DFT results

| compound | space group | system | theory | remark | result | lab value |
|---|---|---|---|---|---|---|
| ordered Mg₀.₂₅Cd₀.₅Zn₀.₂₅S | P3m1, no. 156 | -2.4% uniaxial strain parallel to [112̄0] | DFT-PBEsol | - | lowest optical phonon at the zone centre (negative if imaginary) 34.28 cm⁻¹; mean electronic relative permittivity 5.607; long-wavelength refractive index (mean over directions) 2.368 | - |
| TaSiC₂ | P3m1, no. 156 | - | DFT (LDA) | doubtful | density of states within about 0.4 eV of the Fermi level 0.179 states/eV per atom | - |
| LaAg | Pm3̄m, no. 221 | - | DFT-PBE | - | elastic Debye temperature 152.0 K | Debye temperature 125 K (cubic, calorimetric) |
| ordered Sn₁.₅Ge₀.₅SiN₄ | Pm, no. 6 | - | SevenNet-0 (machine-learned potential) | - | elastic Debye temperature 413.7 K | - |
| Au₃In | Pm3̄m, no. 221 | - | DFT-PBE | - | calculated band gap 0.00 eV | - |
| SnO₂ | - | nanosheet, +2% in-plane uniaxial strain perpendicular to the shortest lattice vector, other dimensions fixed | rSCAN | - | ionization potential 8.73 eV | - |
| LiSc₂Ga₂ | P4/mbm, no. 127 | -1.2% equibiaxial strain in (100) | DFT-PBE | - | volume 19.2 Å³ per atom | - |
| PdPb₄ | Ccce, no. 68 | -0.5% uniaxial strain parallel to [010] | DFT-PBE | doubtful | density of states within about 0.2 eV of the Fermi level 0.477 states/eV per atom | - |
| Zr₃Mo₂WN₆ | P3m1, no. 156 | - | DFT-PBEsol | - | density 9.329 g/cm³; mean distance to the nearest neighbour 2.204 Å; lattice constant a 2.945 Å; lattice constant c 17.38 Å; mean distance from the W site to its 6 nearest neighbours 2.175 Å | - |
| CoPd2Ni | P4/mmm | -1.5% biaxial strain in the (110) plane | EAM (force field) | - | volume 13.0 Å³ per atom | - |
| ordered Ga₀.₅Al₀.₅As | P3m1, no. 156 | - | PBE+D3 | - | calculated band gap 0.70 eV | - |
| Nb4SSe7 | Pm | - | PBE+D3(BJ) | - | volume 21.0 Å³ per atom | - |
| PTeAsSe₂ | - | nanosheet, +1.5% in-plane uniaxial strain perpendicular to the shortest lattice vector | revPBE+D3(BJ) | doubtful | electron affinity 4.53 eV | - |
| Sc2GaAlN4 | Cm | - | DFT-PBE | - | density 4.830 g/cm³; mean distance to the nearest neighbour 2.123 Å; lattice constant a 10.22 Å; lattice constant b 3.084 Å; lattice constant c 5.360 Å; β of the conventional cell 99.18 ° | - |
| ScGe₂SbTe₅ | P3m1, no. 156 | +3% equibiaxial strain in (0001) | DFT (LDA) | - | energy relative to the unstrained cell 13.50 meV/atom; mean in-plane stress, positive in tension 2.474 GPa | - |
| ordered LiIn₀.₇₅Ga₀.₂₅Se₂ | R3m, no. 160 | -0.5% equibiaxial strain in (0001) | DFT-PBE | - | strain normal to the (0001) plane 0.358 % | - |
| CdGeN2 | R3m | at 12 GPa | DFT (LDA) | - | volume 12.3 Å³ per atom | - |
| GeSb2Te4 | I-4m2 | - | DFT (LDA) | - | volume 30.6 Å³ per atom | - |
| ordered Ba₀.₅Ca₀.₅TiO₃ | Fm3̄m, no. 225 | - | PET-OMat-S+D3(BJ) (machine-learned potential) | - | volume 12.2 Å³ per atom | - |
| ordered Sn₀.₅Si₁.₅GeC | P3m1, no. 156 | - | DFT-r2SCAN | without LO-TO splitting | top optical phonon 729 cm⁻¹ | - |
| L12 NbRu3 | Pm-3m | - | DFT-PBE | - | density of states within about 0.2 eV of the Fermi level 1.146 states/eV per atom; mean Fermi velocity 4.772 10⁵ m/s; shear modulus (Hill average) 129.9 GPa; Young's modulus (Hill average) 335.8 GPa; elastic constant C11 384.9 GPa; elastic constant C12 212.5 GPa | - |
| CaMg | Pm3̄m, no. 221 | - | r2SCAN+rVV10 | - | density of states within about 0.4 eV of the Fermi level 0.771 states/eV per atom | - |
| RuNi₃Si₈ | P4/mmm, no. 123 | - | GFN1-xTB (tight binding) | - | lowest optical phonon at the zone centre (negative if imaginary) -104.3 cm⁻¹ | - |
| NiMo | P4/mmm, no. 123 | - | DFT-PBE | - | density of states within about 0.2 eV of the Fermi level 1.095 states/eV per atom; mean Fermi velocity 3.816 10⁵ m/s | - |